Simulation summary

crystal, space group, system, functional, result
MgCu4Sn-type MgLaNi4, -, +3% (001) biaxial strain, PET-OMAD-S (machine-learned potential), strain energy Es 11.38 meV per atom; avg. in-plane stress (+ = tension) 4.035 GPa
RuCo2GeSi2, Amm2, uniaxial strain ∥ [001]: +2%, SevenNet-0 (machine-learned potential), strain energy Es 1.631 meV per atom; tension-positive uniaxial stress 2.213 GPa